Computed values

Formula & Case & Method & Remark & Result \\
\hline
ZnO(10-10) (wurtzite), hydroxylated, with 3.0 terminal OH/nm², 3.0 bridging OH/nm² and 3.0 H2O/nm² & surface O atom (bonded to Zn, and to Ti of the adsorbate; accepting an H bond from O; 0.1 Å below the adsorbate-free surface's top heavy atom) beside the adsorbed product of the step O-H* + TiCl4 → O-TiCl3* + HCl, θ = 0.75 nm⁻² & HSE06 ΔSCF on r2SCAN+rVV10 geometries & its lab check passed, but had no case like this; the product may have lower forms & O 1s core ionization energy (relative to the vacuum level of the surface with no adsorbate, calibrated using one experimental peak) 534.99 eV; O 1s core-level shift with respect to the substrate line 0.04 eV \\
bare m-HfO2(001) surface & surface O atom (bonded to 2 Hf, and to Al of the adsorbate; level with the adsorbate-free surface's top heavy atom) beside intact adsorbed AlMe3, θ = 0.95 nm⁻² & r2SCAN ΔSCF on r2SCAN+rVV10 geometries & its lab check passed, but had no case like this; the surface is metastable, as it has a lower form; at best metastable, as a reacted form is lower & O 1s core ionization energy (relative to the vacuum level of the surface with no adsorbate, calibrated using one experimental peak) 535.94 eV; O 1s core-level shift with respect to the substrate line -0.10 eV; initial-state contribution to the O 1s core-level shift relative to the substrate peak -0.40 eV; final-state relaxation term in BE(O 1s) − BE(substrate O 1s) 0.30 eV \\
hydroxylated anatase TiO2(001) at a terminal OH coverage of 4.7 nm⁻² & surface O atom (bonded to Ti; accepting an H bond from N, accepting 2 H bonds from O; 0.2 Å below the adsorbate-free surface's top heavy atom) beside reacted HNMe2 (turned into C2H8N (with H from the slab, with no bond to the surface)), θ = 0.78 nm⁻² & HSE06 ΔSCF on r2SCAN+rVV10 geometries & the real surface's full reconstruction is left out; other products may be lower & O 1s core ionization energy (relative to the vacuum level of the surface with no adsorbate, calibrated using one experimental peak) 535.30 eV; O 1s core-level shift with respect to the substrate line -0.46 eV \\
a-Si3N4 surface at coverages of 4.3 nm⁻² for NH2 and 4.3 nm⁻² for NH & O atom (in a molecule with no bond to the surface; bonded to H and C; donating an H bond to O) of intact adsorbed hexafluoroacetylacetone (enol), θ = 0.86 nm⁻² & r2SCAN ΔSCF on r2SCAN+rVV10 geometries & its lab check passed, but had no case like this; one small patch, and a learned potential made the glass; the surface is metastable, as it has a lower form; at best metastable, as a reacted form is lower; less sure, as electrons probably drifted into a level that the hole pulls down; a charge-transfer final state, so the main line may lie higher & O 1s core ionization energy (relative to the vacuum level of the surface with no adsorbate, calibrated using one experimental peak) 538.13 eV \\
α-cristobalite SiO2(101) with 4.9 single silanols per nm² & surface O atom (bonded to Si, and to Sb of the adsorbate; 0.3 Å below the adsorbate-free surface's top heavy atom) beside the adsorbed product of the step O-SbCl2* + H → O-SbCl* + HCl (earlier: SbCl3 binds at O-H and loses Cl as HCl), coverage 0.61 per nm² & PBEsol ΔSCF on r2SCAN+rVV10 geometries & its lab check passed, but had no case like this; the product may have lower forms; less sure, as electrons probably drifted into a level that the hole pulls down & O 1s core ionization energy (relative to the vacuum level of the surface with no adsorbate, calibrated using one experimental peak) 537.22 eV; O 1s core-level shift with respect to the substrate line -0.72 eV \\
clean (111) surface of aluminum & O atom (in CO; bonded to C) of the adsorbed product of the step W(CO)6 → W(CO)5* + CO*, θ = 0.91 nm⁻² & r2SCAN ΔSCF on r2SCAN+rVV10 geometries & its lab check passed, but had no case like this; the product may have lower forms & EB(O 1s) (EF = 0, calibrated to one experimental line) 532.68 eV \\
Si(100)-(2×1), with one H on each dimer atom & O atom (in NO; bonded to N) of reacted NO (inserted into a surface Si-Si bond), coverage 0.85 per nm² & r2SCAN ΔSCF on r2SCAN+rVV10 geometries & its lab check passed, but had no case like this; other products may be lower; less sure, as electrons probably drifted into a level that the hole pulls down; about the mean of a spin-split line & O 1s core ionization energy (relative to the vacuum level of the surface with no adsorbate, calibrated using one experimental peak) 534.87 eV \\
hydroxyl-covered hexagonal La2O3(0001) bearing 10.0 OH groups per square nanometer & surface O atom (bonded to 5 La; 3.4 Å below the adsorbate-free surface's top heavy atom) beside the adsorbed product of the step O-H* + O-AlMe2* → (O)2AlMe* + CH4 (earlier: AlMe3 monomer binds at O-H and loses Me as CH4), θ = 0.83 nm⁻² & HSE06 ΔSCF on r2SCAN+rVV10 geometries & its lab check passed, but had no case like this; one of several forms of this termination; the surface is metastable, as it has a lower form; the product may have lower forms; a little less sure, as it converged slowly & O 1s core ionization energy (relative to the vacuum level of the surface with no adsorbate, calibrated using one experimental peak) 531.53 eV \\
beta-Ga2O3 (010) (clean surface) & surface O atom (bonded to Ga, and to Si of the adsorbate; 1.1 Å above the adsorbate-free surface's top heavy atom) beside reacted SiCl4 (split into Cl2Si (on O) and 2 × Cl (on Ga)), θ = 0.73 nm⁻² & HSE06 ΔSCF on r2SCAN+rVV10 geometries & its lab check passed, but had no case like this; the surface is metastable, as it has a lower form; other products may be lower & O 1s core ionization energy (relative to the vacuum level of the surface with no adsorbate, calibrated using one experimental peak) 537.08 eV; O 1s core-level shift with respect to the substrate line 0.78 eV \\
amorphous Al2O3 with 7.2 OH per nm² & surface O atom (bonded to H and 2 Al, and to Hf of the adsorbate; donating an H bond to O; 1.3 Å below the adsorbate-free surface's top heavy atom) beside intact adsorbed Hf(OtBu)4, coverage 0.45 per nm² & HSE06 ΔSCF on r2SCAN+rVV10 geometries & its lab check passed, but had no case like this; one small patch, and a learned potential made the glass; the surface is metastable, as it has a lower form; partly dissociated, with a bond stretched by over 18%; a bond of the surface opens & O 1s core ionization energy (relative to the vacuum level of the surface with no adsorbate, calibrated using one experimental peak) 537.22 eV; O 1s core-level shift with respect to the substrate line 1.23 eV \\
(-111)-oriented monoclinic ZrO2 after surface hydroxylation (4.5 × 10¹⁴ OH/cm² in bridging sites) & surface O atom (bonded to H and Zr, and to Hf of the adsorbate; donating an H bond to O; 0.9 Å above the adsorbate-free surface's top heavy atom) beside reacted HfCp2Cl2 (split into C10H10ClHf (on O) and Cl (on Zr)), θ = 0.75 nm⁻² & r2SCAN ΔSCF on r2SCAN+rVV10 geometries & its lab check passed, but had no case like this; other products may be lower & O 1s core ionization energy (relative to the vacuum level of the surface with no adsorbate, calibrated using one experimental peak) 536.34 eV; O 1s core-level shift with respect to the substrate line 1.68 eV; initial-state contribution to the O 1s core-level shift relative to the substrate peak 0.93 eV; final-state relaxation term in BE(O 1s) − BE(substrate O 1s) 0.75 eV \\